Compound & Symmetry & System & Method & Average outward relaxation of the first-neighbor shell around the defect [Å] & Maximum host-atom displacement [Å] \\
\hline
orthorhombic AuPdRhZr & Pmmm & neutral Au vacancy, 32-atom cell & r2SCAN & -0.057 & 0.109 \\